DFT results

LDA predicts that AuNb2Ta3 (space group Cmmm, #65) has a D(E) averaged from about 0.4 eV below to about 0.4 eV above EF of 0.879 states/eV per atom. HSE06 predicts that MgPd4Zn3 (space group P4/mmm, #123) has a bulk modulus of 132 GPa. r2SCAN predicts that a CoFe2(10-10) slab (space group P-3m1, #164) (3.4 Å thick film) (remark: doubtful) has an E_surf of 2.81 J m-2. PBEsol predicts that the As_C defect (site 1 of 3) in B4C (space group Cm, #8) (sublattice concentration 1/12) has a ΔE_sub of 3.95 eV. r2SCAN gives the neutral v_P defect in CaH4O4P2 (space group C2/c, #15) (44-atom host supercell) a total spin moment ms of the cell of 1 μ_B and a maximum atom-resolved spin moment of 0.139 μ_B. LDA predicts that Ni2AuSn4 (space group R-3m) has a D(E) averaged from about 0.4 eV below to about 0.4 eV above EF of 0.383 states/eV per atom. v2-sregTM gives a Se3YZr(010) slab (space group P2_1/m, #11) (3.8 Å thick film) a conduction band minimum below the vacuum level of 4.22 eV. HSE06 predicts that an At2Bi3LiO4(110) slab (space group Amm2, #38) (4.0 Å thick film) has an E_surf of 0.33 J m-2. MACE-MPA-0 (machine-learned potential) gives O8SiSn6 (space group F-43m, #216) a shear modulus (VRH average) of 11.03 GPa, a Young's modulus E in the Hill approximation of 28.86 GPa, a C11 of 32.33 GPa, a C12 of 21.58 GPa, a C44 of 17.76 GPa and a ν (Hill average) of 0.309. PET-OMat-S+D3(BJ) (machine-learned potential) gives Bi2SSe2 (space group C2/m) an atomic volume of 27.3 Å³/atom. r2SCAN predicts that CNNbTi (space group I4_1md, #109) has a D(E) averaged from about 0.2 eV below to about 0.2 eV above EF of 0.331 states/eV per atom. optB86b-vdW gives a Ga2Mg(0001) slab (space group P6_3/mmc, #194) (13.6 Å thick film) (remark: doubtful) a D(E) averaged from about 0.2 eV below to about 0.2 eV above EF of 0.443 states/eV per atom. PBEsol0 gives the neutral v_Al defect in AlCd2LiSe4 (space group I-4, #82) (40-atom host supercell) (remark: doubtful: the run may have ended in a false, metastable or unconverged electronic or spin state) a calculated widest gap in the density of states around EF of 1.265 eV, a calculated E_LUMO − E_HOMO of 0.000 eV and a maximum atom-resolved spin moment of 0.220 μ_B. WC gives an Ag2AuF6Ga(010) slab (space group C2/m, #12) (12.8 Å thick film) a conduction band minimum below the vacuum level of 4.91 eV. PBEsol predicts that the Sn_Al defect in full-Heusler AlCo2Fe (sublattice concentration 1/8) (remark: doubtful) has a D(E) averaged from about 0.4 eV below to about 0.4 eV above EF of 0.517 states/eV per atom and a spin polarization near EF of -19.81 %. WC predicts that Cu3Au-type Ir3V has a D(E) averaged from about 0.4 eV below to about 0.4 eV above EF of 0.673 states/eV per atom. LDA gives Mo5Se8Te2 (space group Cm, #8) (remark: doubtful) an average electron effective mass of 0.62 m₀. PBEsol gives La2Pd6In (space group P-3m1) a lowest optical-branch frequency at the BZ center (negative for an imaginary mode) of 74.75 cm-1. HSE06 predicts that the neutral Si_Mn defect in FeLaMnSi2 (space group I-4m2, #119) (25-atom supercell, elemental reference states) (remark: doubtful: it includes the strain energy of another functional's geometry) has a formation energy E_f of 0.06 eV. r²SCAN+SOC predicts that the Hg_Zn defect in Cu2ZnZr2 (space group P4/mbm, #127) (sublattice concentration 1/6) has a D(E) averaged from about 0.4 eV below to about 0.4 eV above EF of 0.815 states/eV per atom. HSE06 gives BiCaMg2P (space group P3m1, #156) a calculated Eg^dir of 1.203 eV and a hole effective mass mh* harmonically averaged over directions of 0.225 m₀. r2SCAN predicts that the Cd_In defect in Ga3InP3Sb (space group Pm, #6) (sublattice concentration 1/4) (remark: doubtful) has a ΔE_sub of 0.71 eV. PBEsol predicts that Nb substituting for Si in SiN2 (space group Pa-3) (1 in 16) has a total spin moment ms of the cell of 1 μ_B and a maximum atom-resolved spin moment of 0.491 μ_B. SevenNet-l3i5 (machine-learned potential) gives the Bi_Sn defect (next to 6 Pd and 3 Pt) in PdPtSn (space group P-62m, #189) (sublattice concentration 1/9) (remark: doubtful: it relaxed to a cell whose proportions differ from the given one's by over 8%) a ΔE_sub of 1.05 eV. MS1 predicts that the neutral Mg_Pd defect in CuMgPdZr (space group F-43m, #216) (32-atom supercell, elemental reference states) (remark: doubtful: it includes the strain energy of another functional's geometry) has a formation energy E_f of 2.05 eV. r2SCAN gives AuGaZr4 (space group P4/mcc, #124) a lattice parameter a of 6.786 Å and a lattice constant c of 5.413 Å. PBEsol gives the Al_Mg defect in Au6MgNi (space group P4/mmm, #123) (sublattice concentration 1/4) a ΔE_sub of 0.62 eV. HSEsol gives the (100) surface of K2CdSbH (space group P21/m) (21.2 Å film) a calculated Eg^dir of 1.343 eV. MACE-MPA-0 (machine-learned potential) predicts that the neutral v_Zn defect (site 4 of 6) in MgO7Zn6 (space group Cm, #8) (28-atom supercell, elemental reference states) has a formation energy E_f of 4.67 eV. r2SCAN gives Ag3Mg (space group C2/m, #12) a D(E) averaged from about 0.4 eV below to about 0.4 eV above EF of 0.252 states/eV per atom. PBEsol gives Cd substituting for Ga (4-fold site) in Sc3RuCoGa4 (space group P3) (1 in 12) a ΔE_sub of 1.14 eV. r2SCAN predicts that the (001) surface of AgAl3 (space group Pmmn) (11.1 Å film) has an E_surf of 1.01 J m-2.